When a copper interstitial in α-Al₂O₃ (R3̄c) (charge +2, 1 unpaired electron) is calculated with HSE06, the minimum principal value of the onsite force-constant tensor Φii of the copper atom is 16.3 eV/Å², the Cu self-force constant in the principal direction of intermediate stiffness is 21.3 eV/Å² and the on-site spring constant k_max of copper in the direction of greatest stiffness is 30.7 eV/Å².